First-principles data

rev-vdW-DF2 gives the elementary step HCOOH* → CHOH* + O* on CO-covered Rh(211) with 9.4 preadsorbed CO per nm² (periodic surface cell of 1.07 square nanometres) (remark: this method missed its lab check on clean surfaces' barriers; the barrier may be too high, as the path starts above the reactants' lowest state) a transition-state energy relative to the adsorbed reactant of 1.96 eV, a reverse Ea relative to isolated adsorbed products of 1.00 eV, a saddle-point energy with respect to the gaseous reactant of 1.20 eV and a transition-state energy relative to that on the clean surface, both referenced to the gas phase of 1.30 eV.
rev-vdW-DF2 gives the loss of one F atom from adsorbed RuF₅ to the Ru(0001) surface, leaving RuF₄* and F*, at a fluorine precoverage of 11.8 atoms per nm² (periodic surface cell of 1.02 square nanometres) (remark: this method missed its lab check on clean surfaces' barriers; an adsorbed state may be short-lived; the barrier may be too high, as the path starts above the reactants' lowest state) a transition-state energy relative to the adsorbed reactant of 0.98 eV.
RPBE//rev-vdW-DF2 gives the reaction Ir(CH2CHCHCH2)(Cp)* → Ir(CH2CHCCH2)(Cp)* + H* on Ir(111) precovered with 5.6 NH per nm² (periodic surface cell of 1.61 square nanometres) (remark: the layer rearranges into a lower form than its reference; the layer has a lower arrangement that the search missed; counts from the reactant's rearranged layer; the top may be too high, as its layer is in a higher form than the reactant's; the search may have missed a lower arrangement of the layer; the reactant is unbound in this method, so this means little) a transition-state energy relative to the adsorbed reactant of 1.65 eV.
r²SCAN+rVV10//rev-vdW-DF2 predicts that Al(CH₃)₃* → Al(CH₃)₂* + CH₃* on (CH₃)₃CN/Mo(321) ((CH₃)₃CN precoverage = 3.0 nm⁻²) (periodic surface cell of 1.67 square nanometres) (remark: the same calculation in rev-vdW-DF2 missed its lab check on clean surfaces' barriers; it may split as it lands; the layer has a lower arrangement that the search missed; the layer rearranges into a higher form than its reference, and a lower one may exist; the search may have missed a lower arrangement of the layer) has a transition-state energy relative to the adsorbed reactant of 0.19 eV.
RPBE//rev-vdW-DF2 gives Al(N(CH₃)₂)3F* → Al(N(CH₃)₂)2F* + N(CH₃)₂* on the Al/Ru-terminated RuAl(110) surface a transition-state energy relative to the adsorbed reactant of 0.19 eV.
r²SCAN+rVV10//rev-vdW-DF2 predicts that the reaction Ni(iPr-amd)2* → Ni(iPr-amd)* + iPr-amd* on Al/Ni-terminated NiAl(110) precovered with 21.9 Ni per nm² (1.64 nm² cell, iPr-amd: N,N'-diisopropylacetamidinate) (remark: the same calculation in rev-vdW-DF2 missed its lab check on clean surfaces' barriers; may include the slab's own magnetism; the barrier may be far too high, as the path may not begin at the reactant's lowest pose; the surface itself rearranges; the program warned about an electronic state) has a transition-state energy relative to the adsorbed reactant of 0.45 eV.
optB88-vdW//rev-vdW-DF2 predicts that the surface dissociation step CH₃N(CH₃)CH₂CH₂N* + * → CH₃N(CH₂)CH₂CH₂N* + H* on Co/Si-terminated CoSi₂(110) (remark: the same calculation in rev-vdW-DF2 missed its lab check) has a transition-state energy relative to the adsorbed reactant of 1.08 eV.
RPBE//rev-vdW-DF2 predicts that the dissociation of adsorbed SiH₃N(CH₃)₂ into adsorbed SiH₂N(CH₃)₂ and H on the Si-terminated C54-TiSi₂(111) surface precovered with 1.7 C₆H₆/nm² (periodic surface cell of 1.82 square nanometres) has a transition-state energy relative to the adsorbed reactant of 0.07 eV.
optB88-vdW//rev-vdW-DF2 gives N₂H₄(ads) → 2 NH₂(ads) on Pt(111) (remark: the same calculation in rev-vdW-DF2 missed its lab check; only an estimate, as no saddle converged) a transition-state energy relative to the adsorbed reactant of 0.59 eV and a saddle-point energy with respect to the gaseous reactant of -0.93 eV.
rev-vdW-DF2 predicts that the reaction Hf(NH2)Cp2Cl2* → HfCp2Cl2* + NH2* on Hf/N-terminated HfN(100) (remark: this method missed its lab check; an adsorbate's ring lies on the surface, and has nearly left its metal) has a transition-state energy relative to the adsorbed reactant of 1.30 eV.
rev-vdW-DF2 predicts that the surface step CHNH* → CH* + NH* on aluminum/copper-terminated θ-CuAl₂(101) (remark: this method missed its lab check) has a transition-state energy relative to the adsorbed reactant of 1.31 eV.
optB88-vdW//rev-vdW-DF2 predicts that SiI₃* → SiI₂* + I* on the Si-terminated (101̄1) surface of hexagonal MoSi₂ (remark: the same calculation in rev-vdW-DF2 missed its lab check; the surface itself rearranges; an adsorbate has partly split; further bonds break past the saddle) has a transition-state energy relative to the adsorbed reactant of 0.06 eV.
rev-vdW-DF2 predicts that the reaction Ni(CH2CHCH2)(Cp)* → Ni(CH2CHCH2)* + (Cp)* on Al-terminated Ni2Al3(10-11) (remark: this method missed its lab check; DFT didn't follow the whole path) has a transition-state energy relative to the adsorbed reactant of 0.53 eV and a saddle-point energy with respect to the gaseous reactant of -0.63 eV.
r²SCAN+rVV10//rev-vdW-DF2 predicts that AlH(CH₃)₂Cl(ads) → Al(CH₃)₂Cl(ads) + H(ads) on Al/Cu-terminated η2-CuAl(001) in the b < c < a axis setting (remark: the same calculation in rev-vdW-DF2 missed its lab check) has a transition-state energy relative to the adsorbed reactant of 0.60 eV.
optB88-vdW//rev-vdW-DF2 predicts that SiCl₄* → SiCl₃* + Cl* on a RuSi(110) slab (CsCl type, Ru/Si-terminated) with a preadsorbed F coverage of 12.3 nm⁻² (periodic surface cell of 0.97 square nanometres) (remark: the same calculation in rev-vdW-DF2 missed its lab check on clean surfaces' barriers; the surface itself rearranges; the layer rearranges into a lower form than its reference; an adsorbed state may be short-lived; the layer has a lower arrangement that the search missed; counts from the reactant's rearranged layer; the top may be too high, as its layer is in a higher form than the reactant's; may include a further rebuilding of the surface; only an estimate, as no saddle converged; DFT didn't follow the whole path) has a transition-state energy relative to the adsorbed reactant of 3.62 eV.
r²SCAN+rVV10//rev-vdW-DF2 predicts that SiH₂I₂* → SiHI₂* + H* on Co/Si-terminated CoSi(100) with 3.4 preadsorbed CO per nm² (periodic surface cell of 1.17 square nanometres) (remark: the same calculation in rev-vdW-DF2 missed its lab check on clean surfaces' barriers; an adsorbed state may be short-lived; the slab's lower magnetic state isn't used) has a transition-state energy relative to the adsorbed reactant of 0.27 eV.
RPBE//rev-vdW-DF2 gives the reaction PtF6* → PtF5* + F* on Si-terminated PtSi(011) (axes b < a < c) precovered with 2.5 H per nm² (1.58 nm² cell) (remark: it may split as it lands; further bonds break past the saddle) a transition-state energy relative to the adsorbed reactant of 0.04 eV.
optB88-vdW//rev-vdW-DF2 predicts that the reaction Ti(N(CH3)2)2Cl* → Ti(N(CH3)2)Cl* + N(CH3)2* on Si/Ti-terminated Ti5Si3(0001) (remark: the same calculation in rev-vdW-DF2 missed its lab check; the program warned about an electronic state) has a transition-state energy relative to the adsorbed reactant of 0.59 eV.